With LAK on r2SCAN geometries, we obtain for a Ga atom (neighbours O at 1.85, 1.88, 1.89, 2.07 and 2.10 Å; nearest metal Ga at 3.08 Å; 4.73 Å from the defect) at an O vacancy (charge +1; the missing O was bonded to 1 In and 2 Ga; nearest metals Ga at 1.8 Å, Ga at 1.9 Å, In at 2.7 Å, Zn at 3.4 Å and In at 3.5 Å) in a-InGaZnO (In:Ga:Zn = 1:3:2) (remark: not checked against measurements; a learned potential made the glass; the isotropic part lacks core polarization; this form is never the stable one in HSE06) a Ga-69 isotropic HFCC of 58.3 MHz, a gallium-69 principal hyperfine value of least magnitude of 53.7 MHz, a principal ⁶⁹Ga hyperfine coupling constant of intermediate magnitude of 54.2 MHz and a gallium-69 principal hyperfine parameter A of largest magnitude of 67.1 MHz.
Calculations on an N atom (in C2H6N; bonded to 2 C, and to Ga of the surface) of the adsorbed product of the step Ta(NMe2)5 → Ta(NMe2)4* + NMe2* on clean a-InGaZnO₄ slab (coverage 0.86 per nm²) with r2SCAN+rVV10 (remark: one small patch, and a learned potential made the glass; the product may have lower forms) yield a d_min(N–C) of 1.47 Å, a longest N–C bond length of 1.48 Å, an adsorbate–surface N–Ga bond length of 1.89 Å and a vertical distance above the highest heavy atom of the adsorbate-free surface of 0.6 Å.
Calculations on a c-HfO₂ (110) slab in vacuum (Fm-3m, 3 cation layers) (bare, held to its symmetry) with r2SCAN+rVV10 (remark: not checked against measurements) yield a bulk energy difference ΔE, parent phase minus monoclinic (P21/c) phase of 203.1 meV per cation.
With B2GP-PLYP-D3(BJ)//ωB97X-D3(BJ), we obtain for the dipolar dissociation (DD) channel e⁻ + GeBrI₂ → I⁻ + [GeBrI]⁺ + e⁻ (gas phase) (remark: not checked against measurements) a thermodynamic threshold energy at 0 K of 7.30 eV.
Calculations on Ruddlesden-Popper-type Sr₂TiO₄ with zirconium substituting for 1 of the titanium atoms in 4 formula units (stress-free, space group P4/m) with HSE06 on r2SCAN+rVV10 geometries (remark: not checked against measurements) yield a calculated Eg of 3.55 eV.
With DFT (r2SCAN), we obtain for an O atom (bonded to 1 In, 1 Ga and 2 Zn at 2.00 to 2.16 Å) in a-InGaZnO (In:Ga:Zn = 3:1:2) (defect-free, quenched sample 1) (remark: such values missed their lab check; a learned potential made the glass) a ¹⁷O QCC (C_Q) of -2.54 MHz and a quadrupole asymmetry parameter η of 0.83.
With harmonic transition-state theory on RPBE//rev-vdW-DF2, we obtain for the reaction NH3* + O* → NH2* + OH* on Ir(111) a log10 of the forward rate coefficient in s⁻¹ per surface site at 200 °C, for unit coverages of the reactants of 3.6, a log10 of the forward rate coefficient in s⁻¹ per surface site at 300 °C, for unit coverages of the reactants of 5.1, a log10 of the forward rate coefficient in s⁻¹ per surface site at 400 °C, for unit coverages of the reactants of 6.2 and a log10 of the backward rate constant in site⁻¹ s⁻¹ at 300 °C and unit coverages of 11.4.
With r2SCAN-D4//ωB97X-D3(BJ), we obtain for gaseous FeOCl (name: chlorooxoiron) (remark: not checked against measurements; a ground state's spin is unsure) a vertical IP of 10.70 eV, an EA_vert of 2.41 eV and an adiabatic electron affinity Eea of 2.45 eV.